formula & symmetry & theory & elastic constant (C45) [GPa] & elastic constant (C46) [GPa] & elastic constant (C56) [GPa] \\
\hline
Sm(NH₂SO₃)₃·2H₂O & P1̄ & r2SCAN+rVV10 & -2.2 & 0.4 & -5.2 \\